formula  space group  theory  BR (300 K, r2SCAN) [GPa]  experiment
LaRhSn  P-62m, #189  r2SCAN, Reuss's bound at 300 K  94.7  -
periclase (MgO)  -  r2SCAN, Reuss's bound at 300 K  157.8  bulk modulus 160 GPa (periclase, single crystal, 298 K, adiabatic)
MgAl2S4  I-4, #82  r2SCAN, Reuss's bound at 300 K  43.3  -
Al8Si15As9  P-4m2, #115  r2SCAN, Reuss's bound at 300 K  81.7  -
CrNiAl2  P4/mmm, #123  r2SCAN, Reuss's bound at 300 K  117.3  -
Tm2BeB3C2  Pmc21  r2SCAN, Reuss's bound at 300 K  162.9  -
Be2ScTaO6  R-3, #148  r2SCAN, Reuss's bound at 300 K  192.9  -
CaWN2  P21/m  r2SCAN, Reuss's bound at 300 K  206.5  -
MgCu9Sn2  P-4m2, #115  r2SCAN, Reuss's bound at 300 K  112.0  -
rhombohedral SmOF  -  r2SCAN, Reuss's bound at 300 K  133.1  -
Ra4Re6O19  I23, #197  r2SCAN, Reuss's bound at 300 K  132.7  -
DyYbMg4Cd2  P-4m2, #115  r2SCAN, Reuss's bound at 300 K  43.4  -
CaPd3Se4  Pm-3n, #223  r2SCAN, Reuss's bound at 300 K  84.8  -
Al16SiAs15  I-43m, #217  r2SCAN, Reuss's bound at 300 K  73.1  -
FeAl2N3  I-4m2  r2SCAN, Reuss's bound at 300 K  193.0  -
RbSrBi  Pnma, #62  r2SCAN, Reuss's bound at 300 K  17.7  -